Calculations on EuCl2·2H2O (C2/c) with r²SCAN+D3 yield a heat of formation of -1.68 eV per atom.
Calculations on C15 PrOs2 with PBE yield a heat of formation of 0.00 eV per atom.
Calculations on Eu(OH)Cl (P3m1) with PBE yield a heat of formation of -2.06 eV per atom.
Calculations on HgTa2O6 (R32) with r2SCAN yield a heat of formation of -2.46 eV per atom.